First-principles data

Compound  Theory  log10 k_fwd (s⁻¹) at 200 °C  log10 k_fwd (s⁻¹) at 300 °C  log10 k_fwd (s⁻¹) at 400 °C  log10 of the backward rate constant in site⁻¹ s⁻¹ at 300 °C and unit coverages
CCHCHC(O)CHC* dissociation into CHCHC* and CCHCO* on Rh(111)  harmonic transition-state theory on RPBE//rev-vdW-DF2  6.9  8.1  8.9  7.6